First-principles data

crystal  symmetry  theory  remark  formation energy [eV atom⁻¹]
Se8S  P1, triclinic  PBEsol+D3  doubtful: it includes the strain energy of another functional's geometry  0.01